First-principles data

At the r²SCAN+rVV10 level, ScRhGe (scandium rhodium germanide) in P-62m (same cell size and shape as ScCuGe) shows a density of states within about 0.2 eV of the Fermi energy of 0.364 states/eV per atom.
According to PBEsol+SOC, β1-Cu$_3$Al in Fm-3m has a density of states within about 0.2 eV of the Fermi energy of 0.267 states/eV per atom.
At the HSE12s level, Nb$_6$Cr intermetallic in C2/m (-1% uniaxial deformation along [100]) shows a density of states within about 0.2 eV of the Fermi energy of 0.914 states/eV per atom, a strain energy E$_s$ of 0.841 meV/atom and a uniaxial normal stress (compression negative) of -1.413 GPa.
According to optB88-vdW, V2Mn in I4/mmm (-0.5% biaxial strain in the (110) plane) has a density of states within about 0.2 eV of the Fermi energy of 0.507 states/eV per atom, an avg. Fermi velocity v$_F$ of 5.144 10⁵ m/s, a strain energy E$_s$ of 0.688 meV/atom and an average in-plane stress (tensile positive) of -1.792 GPa.
At the DFT (PBEsol) level, BaAs$_2$InS$_4$ in I222 shows a density of states within about 0.2 eV of the Fermi energy of 0.203 states/eV per atom.
According to BEEF-vdW, VCu intermetallic in Cmmm (same cell size and shape as VIr) has a density of states within about 0.2 eV of the Fermi energy of 1.355 states/eV per atom and an avg. Fermi velocity v$_F$ of 1.829 10⁵ m/s.
At the TPSS level, rock-salt TiC shows a density of states within about 0.2 eV of the Fermi energy of 0.146 states/eV per atom.
At the TM level, HfAsBi in P4/nmm shows a density of states within about 0.2 eV of the Fermi energy of 0.283 states/eV per atom.
According to DFT (PBEsol), BaAgO2 in P4/mmm has a density of states within about 0.2 eV of the Fermi energy of 0.166 states/eV per atom and an avg. Fermi velocity v$_F$ of 7.953 10⁵ m/s.
At the hybrid DFT (HSE06) level, Hf$_3$Si$_2$ (hafnium silicide) in P4/mbm ((110) plane strained biaxially by -1%) shows a density of states within about 0.2 eV of the Fermi energy of 0.495 states/eV per atom, a strain energy E$_s$ of 3.456 meV/atom and an average in-plane stress (tensile positive) of -3.083 GPa.
According to hybrid DFT (HSE06), Ir$_6$Al$_2$B (iridium aluminum boride) in Fm-3m has a density of states within about 0.2 eV of the Fermi energy of 0.341 states/eV per atom.
According to DFT (PBEsol), TiW$_2$NbC$_2$ (titanium tungsten niobium carbide) in Pm has a density of states within about 0.2 eV of the Fermi energy of 0.360 states/eV per atom, a Hill shear modulus of 148.5 GPa, a Hill Young's modulus E$_H$ of 375.5 GPa, a direction-averaged Drude plasma frequency of 4.006 eV, a bulk resistivity × MFP, directional mean of 15.08 10⁻¹⁶ Ω m² and a Poisson's ratio (Voigt–Reuss–Hill average) of 0.265.
According to hybrid DFT (HSE06), Ir$_2$InSn intermetallic in P4/mmm has a density of states within about 0.2 eV of the Fermi energy of 0.210 states/eV per atom, a Hill shear modulus of 62.19 GPa, a Hill Young's modulus E$_H$ of 169.5 GPa, an elastic constant C$_{11}$ of 273.4 GPa, an elastic constant C$_{12}$ of 171.2 GPa and an elastic constant C$_{13}$ of 162.1 GPa.
According to DFT (LDA), Ca$_2$PdAu intermetallic in Fm-3m has a density of states within about 0.2 eV of the Fermi energy of 0.466 states/eV per atom and an avg. Fermi velocity v$_F$ of 6.932 10⁵ m/s.
At the HISS level, TiNi$_2$Si (titanium nickel silicide) in P6$_3$/mmc shows a density of states within about 0.2 eV of the Fermi energy of 0.484 states/eV per atom.
At the r²SCAN-L level, B2 CoGa (+3% (111) biaxial strain, out-of-plane dimension fixed) shows a density of states within about 0.2 eV of the Fermi energy of 0.759 states/eV per atom, an avg. Fermi velocity v$_F$ of 2.411 10⁵ m/s, a strain energy E$_s$ of 24.79 meV/atom and an average in-plane stress (tensile positive) of 11.82 GPa.
According to hybrid DFT (HSE06), Nb$_4$MoAl intermetallic in P4/mmm has a density of states within about 0.2 eV of the Fermi energy of 0.473 states/eV per atom.
At the hybrid DFT (HSE06) level, Ir$_3$InAl$_2$ intermetallic in P4/mmm (same cell size and shape as Ni$_3$InAl$_2$) shows a density of states within about 0.2 eV of the Fermi energy of 0.142 states/eV per atom.
At the optB86b-vdW level, Sr$_2$IrNiO$_6$ (strontium iridium nickel oxide) in I4/m shows a density of states within about 0.2 eV of the Fermi energy of 0.413 states/eV per atom, a spin polarization near E$_F$ of 28.47 % and a largest local magnetic moment (spin contribution) of 1.638 μ_B.
According to DFT (PBEsol), Zn$_2$RhCu intermetallic in P4mm has a density of states within about 0.2 eV of the Fermi energy of 0.430 states/eV per atom, an avg. Fermi velocity v$_F$ of 5.196 10⁵ m/s, an elastic constant C$_{11}$ of 144.4 GPa, an elastic constant C$_{12}$ of 159.8 GPa, an elastic constant C$_{13}$ of 143.3 GPa and an elastic constant C$_{33}$ of 193.2 GPa.
At the LAK level, PbSiGe$_2$ in Pmm2 shows a density of states within about 0.2 eV of the Fermi energy of 0.048 states/eV per atom.
According to DFT (r2SCAN), Ga2PSb in P3m1 (+1% uniaxial strain along [1-100], other dimensions held) has a density of states within about 0.2 eV of the Fermi energy of 0.026 states/eV per atom, a strain energy E$_s$ of 0.927 meV/atom and a uniaxial normal stress (compression negative) of 1.199 GPa.
According to N12, TaSe$_2$ (tantalum selenide) in R-3m (-1.5% uniaxial deformation along [11-20]) has a density of states within about 0.2 eV of the Fermi energy of 0.544 states/eV per atom and an avg. Fermi velocity v$_F$ of 4.975 10⁵ m/s.
According to DFT (r2SCAN), LaPdAuAg in R3m has a density of states within about 0.2 eV of the Fermi energy of 0.369 states/eV per atom, an avg. Fermi velocity v$_F$ of 5.813 10⁵ m/s, a direction-averaged Drude plasma frequency of 4.192 eV, an ω$_p$ (basal plane) of 4.702 eV, a ħω_p,c of 2.918 eV and a bulk resistivity × MFP, directional mean of 18.48 10⁻¹⁶ Ω m².